Calculations on triclinic H₃BOF₄ (P1̄, triclinic) (at 6 GPa) with PET-OMAD-S+D3(BJ) (machine-learned potential) yield a lowest optical phonon frequency at Γ (imaginary shown as negative) of 113.6 cm-1.

Calculations on monoclinic Ti₂In₂O₇ (C2/m, monoclinic) (-1% equibiaxial strain in (001)) with PBEsol yield a lowest optical phonon frequency at Γ (imaginary shown as negative) of 96.30 cm-1.